Q: What does r²SCAN+U give for Li4Fe3CrO8 (C222) (remark: the magnetic order is undecided)?
A: The largest atomic magnetic moment is 3.99 Bohr magnetons, the magnetic polarization J is 0.16 T and the energy change from FM to the most stable non-FM ordering is -96 meV per magnetic atom.

Task: estimate the GGA-PBEsol result for pyrochlore Hg2Nb2O7.
Answer: B_0 159 GPa